With PET-OMAD-S (machine-learned potential), we obtain for Sn3Ge2 (space group Imm2) a B0 of 46 GPa.
With DFT-r2SCAN, we obtain for a neutral Ag vacancy in CsAgSe4 (space group P212121) (24-atom cell) an average nearest-neighbor outward relaxation at the defect site of 0.173 Å and a largest displacement of a host atom of 0.656 Å.
With SCAN0, we obtain for Hf3Au2Al (space group #227) (remark: doubtful) a calculated maximum bandgap in the neighbourhood of the Fermi energy of 0.523 eV and a calculated electronic gap between occupied and empty levels of 0.523 eV.
With DFT-PBEsol, we obtain for B substituting for Zn in Rb2ZnPo2 (space group Ibam) (1 in 6) a substitutional energy of 3.42 eV.
Calculations on Ag at the W position (Ag_W) in tetragonal WO3 (space group #130) (1/8 substitution) with DFT-r2SCAN yield a substitutional energy of 14.55 eV.
With DFT-HSE06, we obtain for P substituting for As in Cu3AsS2Se2 (space group Fmm2) (1 in 4) a DOS near EF (about ±0.4 eV) of 0.041 states/eV per atom.
With mBEEF, we obtain for Co7Cu3 (space group #187) a DOS near EF (about ±0.4 eV) of 0.663 states/eV per atom, a spin polarization P close to the Fermi level of -58.43 % and a maximum site-projected spin moment of 1.814 μB.
Calculations on Cl substituting for Br in NaO2Br (space group P21/c) (12.5% Cl) with DFT (LDA) yield a calculated maximum bandgap in the neighbourhood of the Fermi energy of 2.035 eV and a calculated electronic gap between occupied and empty levels of 2.035 eV.
With DFT-HSE06, we obtain for TiTaB3(001) surface (space group #63) (6.1 Å slab) (remark: doubtful: it includes the strain energy of another functional's geometry) a surface energy per unit area of 4.05 J m⁻².
Calculations on Cs2RhF4Cl2(100) surface (space group #139) (10.4 Å slab) with DFT-HSE06 yield a calculated VBM–CBM gap of 2.02 eV.
Calculations on Te substituting for S (site 2 of 3) in BeZn5S3Se3 (space group Cm) (1 in 9) with SCAN+rVV10 yield a calculated maximum bandgap in the neighbourhood of the Fermi energy of 2.249 eV and a calculated electronic gap between occupied and empty levels of 2.249 eV.
Calculations on PdAg5(100) surface (space group #65) (6.1 Å slab) with DFT-HSE06 yield a DOS near EF (about ±0.2 eV) of 0.259 states/eV per atom.
With DFT (LDA), we obtain for ordered Ga0.25Al0.75As0.75Sb0.25(11-20) surface (space group #156) (10.2 Å slab) an electron affinity χ of 4.03 eV.
With DFT-PBEsol, we obtain for RuPt8 (space group #139) a ΔHf of 0.02 eV atom⁻¹.
Calculations on a neutral vacant S site (Va_S) (site 3 of 6) in a sheet of TaSn3S6Se2 (36-atom supercell) with WC yield a DOS near EF (about ±0.4 eV) of 0.252 states/eV per atom.
Calculations on orthorhombic Cu3Ge(001) surface (13.5 Å slab) with DFT-r2SCAN yield a work function φ of 4.60 eV. In experiments on Cu3Ge (Pmmn), the work function is 4.47 eV (epitaxial film on sapphire, average value, Kelvin probe force microscopy).